## cubic BP, Si interstitial, electrically neutral
HSE results
remark: from a small supercell, whose images affect the defect strongly
d(Si–B) to the closest B atom: 1.88 Å
k_stretch(Si–B) for the nearest B: 16.6 eV/Å²
d(Si–P) to the closest P atom: 2.06 Å
k_stretch(Si–P) for the nearest P: 18.8 eV/Å²
Si–B distance (2nd to 3rd nearest B atoms): 2.20 Å
k_stretch(Si–B) for the 2nd–3rd closest B atoms to Si: 4.0 eV/Å²

## cubic BAs in F-43m, cubic, substitutional Si impurity at the As site, defect charge of -1
HSE results
Si-B bond length (4 nearest B atoms): 2.03 Å
Si–B stretching force constant for the 4 nearest B neighbors: 9.4 eV/Å²